{"compound": "TiN: the TiN(001) surface with 1 Cl and 2 O added, and 1 N removed, structure 7de730", "method": "PBEsol", "energy change from the start [eV]": 0.58}